| formula | symmetry | case | theory | remark | result |
|---|---|---|---|---|---|
| Br6 Cs1 Ge1 Sb1 | P312 | - | GW (G₀W₀@r²SCAN) | - | calculated energy band gap 4.32 eV |
| BaPbI | R-3m | - | rev-vdW-DF2 | - | lowest optical phonon frequency at Γ (imaginary shown as negative) 36.62 cm^-1 |
| Cr5 Sn1 | Cmmm | - | SevenNet-l3i5 (machine-learned potential) | - | volume 13.1 Å³ per atom |
| CsInS2 | R-3m | on the lattice of CsScS2 | LAK | - | calculated minimum direct band gap 3.021 eV |
| ordered CoGa0.75Al0.25 | R-3m | at 6 GPa | DFT-HSE06 | - | calculated energy band gap 0.00 eV |
| Al1 N7 Sc6 | I4/mmm | at 3 GPa | DFT-PBEsol | - | volume 10.7 Å³ per atom |
| Ce1 In1 Pt4 | F-43m | -1% biaxial strain in the (001) plane | DFT-HSE06 | - | volume 18.0 Å³ per atom |
| ordered Ba0.5Sr0.5CoO3 | P4/mmm | started as P4/mmm | revTPSS | - | mean density of states in a window of roughly ±0.2 eV centred on E_F 0.716 states/eV per atom; spin polarization near E_F -74.35 %; highest spin moment of any atom 1.997 μ_B |
| Nb2 Ta1 W5 | Cmmm | - | DFT-PBEsol | - | E_f -0.08 eV/atom |
| Fe1 O6 Ru1 Sr1 | P-31c | -4.5% biaxial strain in the (0001) plane | DFT-PBEsol | doubtful | net magnetization 0.00 μB per atom |
| Au1 Mg1 P1 | P63/mmc | at 8 GPa | DFT-PBEsol | - | mean density of states in a window of roughly ±0.2 eV centred on E_F 0.193 states/eV per atom |
| C10H8N2 | P21/c | at 1.5 GPa | r²SCAN+D3(BJ) | - | calculated minimum direct band gap 3.173 eV |
| Ba1 Bi2 O4 | Fd-3m | - | TASK | - | electron effective mass m* 0.50 m_e |
| Ga1 N2 Y1 | P3m1 | - | SCAN | - | volume 14.7 Å³ per atom |
| Ag6 In1 Ni2 | Immm | - | DFT-PBEsol | - | mean density of states in a window of roughly ±0.2 eV centred on E_F 0.379 states/eV per atom; G_Hill 38.55 GPa; Hill-averaged Young's modulus 105.2 GPa; Voigt-Reuss-Hill Poisson ratio ν_VRH 0.365; v_L (polycrystal) 4.176 km/s; isotropic aggregate V_S 1.927 km/s |
| SiGe3 | P3m1 | +3% biaxial strain in the (0001) plane | DFT-PBEsol | - | ΔE vs. the undeformed cell 19.73 meV atom⁻¹; ⟨σ_∥⟩ (tension positive) 4.610 GPa |